[GGA-PBEsol] orthorhombic Cd4Se3Te (space group #65): average volume per atom = 23.5 Å³ per atom
[PBEsol+D3(BJ)] trigonal CsCdSbCl6 (space group #149): mean electronic dielectric constant ε∞ = 3.053, isotropically averaged refractive index n(λ → ∞) = 1.747, birefringence n∥ − n⊥ relative to the optic axis = -0.179
[HSE] tetragonal Ta2Mn (space group #139): average volume per atom = 15.5 Å³ per atom
[B3PW91] Li2MgGeSe4 (space group I-4): average volume per atom = 24.7 Å³ per atom
[rev-vdW-DF2] orthorhombic Li2ZnSiS4 (space group #31) (remark: doubtful: it includes the strain energy of another functional's geometry): E_f = -1.12 eV per atom
[vdW-DF-cx] tetragonal TaMo4 (space group #139): calculated E_gap = 0.00 eV
[MACE-MPA-0 (machine-learned potential)] cubic YbPdCu4 (space group #216) (remark: without LO-TO splitting): highest-frequency Γ mode without LO–TO splitting = 271 1/cm
[DD-PBE0] rhombohedral Sr2SSe (space group #160): calculated E_gap = 3.66 eV
[GGA-PBEsol] tetragonal ZrGa2Si (space group #123), with the lattice vectors of ZrGa2Al: average nearest-neighbor distance = 2.860 Å, average Si-site bond length (12 nearest neighbors) = 2.870 Å
[vdW-DF-cx] monoclinic YSc2In3Se6 (space group #12): average volume per atom = 26.0 Å³ per atom
[PET-MAD-S 1.6 (machine-learned potential)] orthorhombic Y2Rh4Al3Ga (space group #38): E_f = -0.94 eV per atom
[SevenNet-l3i5 (machine-learned potential)] Mg2PbSiAs4 (space group I-4): elastic stiffness constant C44 = 19.67 GPa, polycrystalline Poisson's ratio ν (Hill average) = 0.360, isotropic aggregate VP = 3.985 km s⁻¹, speed of sound (shear waves, polycrystal) = 1.862 km s⁻¹, Debye characteristic temperature from elastic data = 207.8 K
[r²SCAN-L] tetragonal PtNiCu6 (space group #123): E_f = -0.06 eV per atom
[HSE12] orthorhombic HfNb5Pd2 (space group #71): calculated E_gap = 0.00 eV
[GGA-PBEsol] rhombohedral CsClF6 (space group #148), +0.8% isotropic strain within the (0001) plane: average volume per atom = 17.9 Å³ per atom
[GW (G₀W₀@PBE)] tetragonal aluminum phosphide (space group #136): calculated direct gap Eg,dir = 2.649 eV [measured: AlP (F-43m): smallest direct gap 3.6 eV (298 K, at zone centre)]
[CHGNet 0.3.0 (machine-learned potential)] RbY2InS4 (space group P-6m2), +2% biaxial strain in the (11-20) plane: strain energy = 1.368 meV/atom, average in-plane stress (tensile positive) = 0.751 GPa
[HSE] monoclinic Si4GeSn3 (space group #3), uniaxial strain ε = +1.2% along [001]: average volume per atom = 25.6 Å³ per atom
[HSE] cubic BaOsO3, pressure: 12 GPa: wavenumber of the lowest-lying optical phonon at the Brillouin zone centre (negative if imaginary) = 141.1 1/cm
[GGA-PBEsol] Sr3LaFe4C4 (space group I4mm), on the lattice of Ca3LaFe4C4 (remark: without LO-TO splitting): highest-frequency Γ mode without LO–TO splitting = 630 1/cm
[HSE] tetragonal CuCd2GaTe4 (space group #82): calculated direct gap Eg,dir = 1.256 eV
[MACE-MPA-0 (machine-learned potential)] cubic aluminum vanadate (space group #216), pressure: 3 GPa: average volume per atom = 21.2 Å³ per atom
[rev-vdW-DF2] monoclinic Ge2S3Se (space group #6): average volume per atom = 20.8 Å³ per atom
[HSE] rhombohedral SrPdH6 (space group #166), uniaxial strain ε = -0.75% along [0001]: calculated direct gap Eg,dir = 3.491 eV